Calculated properties

Ba2Sr6Ca (space group C2/m), (100) surface, 18.7 Å film | GGA-PBEsol | density of states within about 0.2 eV of the Fermi level 1.579 states/eV per atom
orthorhombic CuSrO<sub>2</sub>, Ru<sub>Cu</sub>, on 1 of 8 sublattice sites | HSE (remark: doubtful: it includes the strain energy of another functional's geometry) | substitution energy -2.62 eV
Au<sub>8</sub>Ca<sub>3</sub>Si<sub>3</sub> (space group P-1), Ag<sub>Au</sub> (site 4 of 4), on 1 of 16 sublattice sites | WC | density of states within about 0.4 eV of the Fermi level 0.358 states/eV per atom
Mo<sub>3</sub>Ta (space group P4/mmm), Pb<sub>Mo</sub> (site 1 of 4), on 1 of 24 sublattice sites | GGA-PBEsol (remark: doubtful) | substitution energy 2.92 eV
rutile VO<sub>2</sub>, Sn<sub>V</sub>, on 1 of 8 sublattice sites | r²SCAN | lattice constant a 4.552 Å | lattice constant c 2.905 Å | mean distance from the doped site to its 6 nearest neighbours 2.045 Å | change in volume per atom 3.209 %
CuPdMg<sub>3</sub> (space group Cmcm) | r²SCAN | density of states within about 0.4 eV of the Fermi level 0.314 states/eV per atom
PdPt<sub>3</sub>Hf<sub>2</sub> (space group P4mm), (110) surface plane, film thickness 9.7 Å | HSE12s (remark: doubtful: it includes the strain energy of another functional's geometry) | surface energy 1.53 J/m2
D024 Pd<sub>3</sub>Ti (space group P6<sub>3</sub>/mmc), Na<sub>Ti</sub> (site 2 of 2), on 1 of 12 sublattice sites | r²SCAN | substitution energy 1.38 eV